DFT results

formula & symmetry & method & bulk modulus [GPa] \\
\hline
Na₃Cl₂I & P-3m1, trigonal & PET-OMAD-S+D3(BJ) (machine-learned potential) & 26 \\
SnGe₃Hf₂N₈ & Pm, monoclinic & PET-MAD-S 1.6 (machine-learned potential) & 105 \\